DFT-r2SCAN predicts that Ti₃AgGa₂ [P4/mmm] has a volume per atom of 15.9 A^3/atom. HSEsol predicts that V₂WMo [Fm-3m] (at 3 GPa) has a volume per atom of 13.7 A^3/atom.